At the r²SCAN level, tetragonal ZnCu15 [P4/mmm, tetragonal] shows an E_f of -0.02 eV/atom.

At the r²SCAN level, tetragonal Zr4Mg5 [I4/mmm, tetragonal] shows a cell volume per atom of 22.8 Å³/atom.

According to r2SCAN+rVV10, rhombohedral YTb3K4S8 [R-3m, rhombohedral] has a density-of-states mass of conduction electrons of 1.4 m₀, an electron effective density of states (Nc) at 300 K of 3.9e+19 cm^-3, an energy separation between the two lowest conduction bands of 0.00 eV, a hole effective mass of 0.86 m₀, a density of states effective mass of holes of 1.7 m₀ and an effective valence band density of states (300 K) of 5.4e+19 cm^-3.

According to r²SCAN, La3Ni2Al3 [Cmcm] has an orbital-resolved DOS at EF for La 5d (eV⁻¹ per La atom) of 1.03, an orbital-resolved DOS at EF for La 4f (eV⁻¹ per La atom) of 0.11, an orbital-resolved DOS at EF for Ni 3d (eV⁻¹ per Ni atom) of 0.46 and an orbital-resolved DOS at EF for Al 3p (eV⁻¹ per Al atom) of 0.57.